Calculated properties

Calculations on antisite magnesium on the scandium sublattice in spinel magnesium scandium selenide in Fd3̄m with hybrid DFT (HSE06) (remark: further charges may be stable) yield a (0/−) acceptor level above the valence band of 0.06 eV and a (0/−) acceptor level below the conduction band of 1.98 eV.
With hybrid DFT (HSE06), we obtain for a sulfur interstitial in Cd₄BeS₅ in I4̄ a (2+/+) double donor level above the valence band of 0.56 eV, a (2+/+) double donor level below the conduction band of 2.04 eV, a (+/0) donor level above the valence band of 0.84 eV and a (+/0) donor level below the conduction band of 1.76 eV.